Simulation summary

- TbRuGa3 (Pm-3m): DFT (r2SCAN) density of states within about 0.4 eV of the Fermi level 0.459 states/eV per atom, spin polarisation near the Fermi level -22.39 %, largest spin moment on one atom 5.868 μB
- CuPt3Ba2Ge4 (P-4m2), Pt_Ge[0] center (site 2 of 3), supercell size: 30 atoms: hybrid DFT (HSE06) density of states within about 0.4 eV of the Fermi level 0.444 states/eV per atom
- AuCaSrSi3 (Fmmm), As_Si center (site 1 of 2), substitution level 1/12: DFT-PBEsol density of states within about 0.4 eV of the Fermi level 0.258 states/eV per atom
- Al2C (P63/mmc), Pb substituting for Al, 1 in 36: optB88-vdW density of states within about 0.4 eV of the Fermi level 0.119 states/eV per atom
- AlMoV6 (Pm-3), Vac_Mo[0] center, supercell size: 32 atoms: hybrid DFT (HSE06) density of states within about 0.4 eV of the Fermi level 0.817 states/eV per atom
- Al7Ti3 (P-1), Ga_Al center (site 3 of 4), substitution level 1/21: DFT (r2SCAN) density of states within about 0.4 eV of the Fermi level 0.435 states/eV per atom
- PbPdYb (P-62m), Y_Yb center, substitution level 1/9: DFT (r2SCAN) (remark: doubtful: the average over energy may be far from the value at the Fermi level itself, and can even change the other way) density of states within about 0.4 eV of the Fermi level 4.003 states/eV per atom
- YPd4Ga8 (I4/mmm): DFT (r2SCAN) density of states within about 0.4 eV of the Fermi level 0.298 states/eV per atom
- Nb5Ga2Sb (I4/mcm), neutral C interstitial, 32-atom cell: DFT (r2SCAN) density of states within about 0.4 eV of the Fermi level 0.357 states/eV per atom
- Cu2La2O5 (Pbam), Au_Cu center, substitution level 1/8: vdW-DF3-opt1 density of states within about 0.4 eV of the Fermi level 0.239 states/eV per atom
- GaY8Sb3Te4 (R-3m): DFT (r2SCAN) density of states within about 0.4 eV of the Fermi level 0.284 states/eV per atom
- V2ZrHfC3N (P2/m): r2SCAN+SOC (remark: doubtful: the cells may differ in a second way, such as a distortion that only some of them made, so their differences needn't come from the stated change) density of states within about 0.4 eV of the Fermi level 0.393 states/eV per atom
- BiHf4AsP2 (P-6m2), Y_Hf center (3-fold site), substitution level 1/16: DFT-PBEsol density of states within about 0.4 eV of the Fermi level 0.358 states/eV per atom
- Au7AgIn6Sn2 (Pmm2), neutral Au-on-In antisite (site 4 of 4), 32-atom cell: r2SCAN+SOC density of states within about 0.4 eV of the Fermi level 0.316 states/eV per atom
- CaNiAsN (P4/nmm), Sr substituting for Ca, 1 in 8: hybrid DFT (HSE06) density of states within about 0.4 eV of the Fermi level 0.298 states/eV per atom
- BaPd2Cu3 (P6/mmm), neutral Ba interstitial, 36-atom cell: DFT (r2SCAN) density of states within about 0.4 eV of the Fermi level 0.306 states/eV per atom